PBEsol on HSE06 geometries run on bixbyite In2O3 (Ia-3), Hg on In's site, charge 0, spin 1/2, on the In site with 6 O at a mean 2.19 Å, about C2 symmetry finished: total spin-up minus spin-down population of the Hg atoms = 0.21 electrons, total spin-up minus spin-down population of the In atoms = -0.01 electrons, total spin-up minus spin-down population of the O atoms = 0.80 electrons